Computed values

Task: estimate the transition-state theory on HSE06-D3(BJ)//r2SCAN+rVV10 result for the etch step (*O)3Si(SH) + H2O(g) → (*O)2Si(OH)(SH) + *OH (H2O breaking the Si-O back bond) on α-cristobalite SiO2(101) with 4.9 single silanols per nm² (1.63 nm² cell) (remark: r2SCAN+rVV10 missed its lab check on barriers).
Answer: log10 of the rate of crossing the barrier in s⁻¹ (from the gas at 1 Torr, per free site, 25 °C) -20.4, log10 of the rate of crossing the barrier in s⁻¹ (from the gas at 1 Torr, per free site, 250 °C) -11.0, log10 of the rate of crossing the barrier in s⁻¹ (from the gas at 1 Torr, per free site, 600 °C) -5.9, log10 of the rate constant of crossing the barrier in s⁻¹ (from the adsorbed state, 25 °C) -18.7, log10 of the rate constant of crossing the barrier in s⁻¹ (from the adsorbed state, 250 °C) -5.8 and log10 of the rate constant of crossing the barrier in s⁻¹ (from the adsorbed state, 600 °C) 1.0

Q: What does transition-state theory on HSE06-D3(BJ)//r2SCAN+rVV10 give for the etch step Cl2(g) → Cl (on a further Si) + Cl (on a further Si), with the surface's Si-Si parted (the first reaction of Cl2 near the C-Si back bond of (*Si)2CCl2; once the site has reacted with 1 Cl2; C in place of the reacting Si atom) on Si(100)-(2×1):Cl with one Cl per dimer atom (1.18 nm² surface cell) (remark: r2SCAN+rVV10 missed its lab check on barriers; another bond may react more easily; includes the strain of a crowded layer)?
A: The log10 of the rate of crossing the barrier in s⁻¹ (from the gas at 1 Torr, per free site, 25 °C) is -8.4, the log10 of the rate of crossing the barrier in s⁻¹ (from the gas at 1 Torr, per free site, 250 °C) is -3.8, the log10 of the rate of crossing the barrier in s⁻¹ (from the gas at 1 Torr, per free site, 600 °C) is -1.2, the log10 of the rate constant of crossing the barrier in s⁻¹ (from the adsorbed state, 25 °C) is -2.7, the log10 of the rate constant of crossing the barrier in s⁻¹ (from the adsorbed state, 250 °C) is 3.3 and the log10 of the rate constant of crossing the barrier in s⁻¹ (from the adsorbed state, 600 °C) is 6.5.

Q: What does transition-state theory on rev-vdW-DF2//r2SCAN+rVV10 give for the reaction H2(g) + Cl* → H* + HCl(g) (exchange with a surface group; the two bonds swap partners) at a surface Ge atom next to Ge on Cl-terminated Si(001)-(2×1) (2.36 nm² surface cell) (remark: not checked against measurements)?
A: The log10 of the rate of crossing the barrier in s⁻¹ (from the gas at 1 Torr, per free site, 400 °C) is -8.8, the log10 of the rate of crossing the barrier in s⁻¹ (from the gas at 1 Torr, per free site, 600 °C) is -5.8, the log10 of the rate of crossing the barrier in s⁻¹ (from the gas at 1 Torr, per free site, 800 °C) is -3.9 and the log10 of the rate of crossing the barrier in s⁻¹ (from the gas at 1 Torr, per free site, 1000 °C) is -2.6.